RPBE//rev-vdW-DF2 run on Al(CH3)F2* → Al(CH3)F* + F* on Ru(0001) (remark: this method puts whole depositions too far uphill) finished: reaction energy (each species adsorbed separately) = 0.92 eV
r²SCAN+rVV10//rev-vdW-DF2 run on SiBr* → Br* + Si* on Mo(110) (remark: not checked against measurements) finished: reaction energy (each species adsorbed separately) = -1.09 eV
r²SCAN+rVV10 run on amorphous SiO2 with 4.1 OH per nm², reaction O-H* + SiHCl3 → O-SiHCl2* + HCl, 1.45 nm² cell (remark: not checked against measurements; one patch of a glass that a learned potential made; the reference surface relaxed to a lower form; the slab has a lower form) finished: reaction energy (from the separated reactants to the adsorbed products) = -0.73 eV, reaction energy (from the separated reactants to the separated products) = -0.29 eV, desorption energy of the gaseous product = 0.44 eV
RPBE//rev-vdW-DF2 run on reaction Rh(EtCp)(chd)* → Rh(cyclo[C(CHCH3)CHCHCHCH])(chd)* + H* on Rh(211), chd: 1,3-cyclohexadiene (remark: this method puts whole depositions too far uphill) finished: reaction energy (each species adsorbed separately) = -1.24 eV